First-principles data

Calculations on the reaction Hf(NMe2)4 → C8H23HfN4* + H* (by C-H scission; Hf(NMe2)4 = tetrakis(dimethylamido)hafnium) at a full inhibitor layer of bis(dimethylamino)dimethylsilane (bound by SiMe2(NMe2)2 → SiC4H12N* + C2H6N*; 1.3 per nm²), less one molecule per cell, on bare W(110) surface (in-plane cell area 1.48 nm²) with r²SCAN+rVV10 yield a QTAIM charge of the reacting W atom at the transition state of 0.23 e, a QTAIM charge of the reacting C atom at the transition state of 0.11 e and a QTAIM charge of the reacting H atom at the transition state of -0.18 e.